DFT results

* In6AlGaTe8 (Amm2, no. 38): PBE energy relative to the composition-weighted average of In3GaTe4 and In3AlTe4 in their Cmcm forms 0.076 meV atom⁻¹